Simulation summary

r2SCAN+U predicts that CoMg2O8V2 (#64) has a μ_0M of 0.24 T. DFT-r2SCAN gives Ge5ScV5 (#12) a μ_0M of 0.059 T and a spin polarization at the Fermi level of 3 %. DFT-r2SCAN gives AuCrTi2 (#123) a μ_0M of 0.019 T and a spin polarization at the Fermi level of -40 %. DFT-r2SCAN predicts that CoFeH6Pa (#187) has a μ_0M of 0.22 T and a spin polarization at the Fermi level of -69 %. DFT-r2SCAN predicts that Co5Mn6Rh (#71) has a μ_0M of 2.00 T and a spin polarization at the Fermi level of 79 %. DFT-r2SCAN predicts that CGaLa3 (#12) has a μ_0M of 0.044 T and a spin polarization at the Fermi level of 6 %. DFT-r2SCAN gives Fe5TaTi6 (#71) a μ_0M of 0.27 T and a spin polarization at the Fermi level of -28 %. r2SCAN+U gives CuO8Ta2Zn2 (#15) a μ_0M of 0.080 T. r2SCAN+U predicts that F6Li2V (#136) has a μ_0M of 0.13 T. DFT-r2SCAN gives CrNi14Si (#123) a μ_0M of 0.33 T and a spin polarization at the Fermi level of -73 %. r2SCAN+U predicts that EuFrO8W2 (#15) has a μ_0M of 0.41 T. r2SCAN+U predicts that AgCoF6Sc (#163) has a μ_0M of 0.27 T. DFT-r2SCAN predicts that Fe3Rh4Ga (P4/mmm) has a μ_0M of 1.43 T and a spin polarization at the Fermi level of -73 %. r2SCAN+U gives Cu2O6RhTe (#2) a μ_0M of 0.094 T. r2SCAN+rVV10 gives cubic antiperovskite Ba3NSn a μ_0M of 0.054 T and a spin polarization at the Fermi level of -72 %. r2SCAN+U+rVV10 gives K6FeCl8 (Immm) a μ_0M of 0.10 T. DFT-r2SCAN predicts that CaFe2PSi (#107) has a μ_0M of 0.76 T and a spin polarization at the Fermi level of 53 %. DFT-r2SCAN predicts that N2Pa2Po (#139) has a μ_0M of 0.23 T and a spin polarization at the Fermi level of 100 %. DFT-r2SCAN gives Sc3Co6P5 (Pmmn) a μ_0M of 0.019 T and a spin polarization at the Fermi level of 20 %. r2SCAN+U gives MnO4RbV (#173) a μ_0M of 0.24 T. DFT-r2SCAN predicts that CGe2Sc2Ti2 (#139) has a μ_0M of 0.16 T and a spin polarization at the Fermi level of 11 %. r2SCAN+U gives LiMo2NpO8 (#5) a μ_0M of 0.29 T. DFT-r2SCAN gives CoFeSi (#189) a μ_0M of 1.06 T and a spin polarization at the Fermi level of -48 %. DFT-r2SCAN predicts that Co2PdY6 (#71) has a μ_0M of 0.028 T and a spin polarization at the Fermi level of 12 %.